aqueous Si(OH)3-NHCH3 + OH⁻ reaction (Si–N cleavage, SiCN cluster model), 3 extra explicit H2O, [etchant] = 1 M, associative pathway; ωB97M-V/C-PCM//B3LYP-D4 (remark: this method missed its lab check); Gibbs energy of the fourth transition state relative to the separated reactants (Si-N breaks, 25 °C): -11.1 kJ/mol; Gibbs energy of the product complex relative to the separated reactants (25 °C): -52.5 kJ/mol
Si–N bond rupture upon H2SO4 attack on the silicon nitride model compound Si(NH2)3-NHSiH3 in aqueous media, extra explicit H2O: 3, etchant: 1 mol/L, preassociated, mechanism: associative; r2SCAN-D4/SMD//B3LYP-D4 (remark: this method missed its lab check); Gibbs energy of the fourth transition state relative to the separated reactants (Si-O forms, 25 °C): -72.7 kJ/mol; Gibbs energy of the fourth intermediate relative to the separated reactants (adduct, 25 °C): -126.3 kJ/mol; Gibbs energy of the fifth intermediate relative to the separated reactants (adduct, 25 °C): -82.9 kJ/mol; Gibbs energy of the sixth intermediate relative to the separated reactants (adduct, 25 °C): -90.9 kJ/mol; Gibbs energy of the seventh transition state relative to the separated reactants (Si-N breaks, 25 °C): -70.5 kJ/mol; Gibbs energy of the product complex relative to the separated reactants (25 °C): -119.6 kJ/mol
Si–N bond cleavage by aqueous OH⁻ in the silicon nitride cluster model Si(OH)3-NH2, 4 extra explicit H2O, [etchant] = 1 M, associative pathway; PBE0-D3(BJ)/SMD//B3LYP-D4 (remark: this method missed its lab check); Gibbs energy of the fourth transition state relative to the separated reactants (Si-N breaks, 25 °C): -4.9 kJ/mol; Gibbs energy of the product complex relative to the separated reactants (25 °C): -51.5 kJ/mol
aqueous cleavage of the Si-O bond of SiF2-O in the ring SiF2O(SiH2O)3 (a cluster model of SiO2) by HF2⁻, 3 extra explicit H2O, [etchant] = 1 M, associative pathway; r2SCAN-D4/SMD//B3LYP-D4 (remark: this method missed its lab check); Gibbs energy of the fourth transition state relative to the separated reactants (Si-O breaks, 25 °C): -0.6 kJ/mol; Gibbs energy of the product complex relative to the separated reactants (25 °C): -20.7 kJ/mol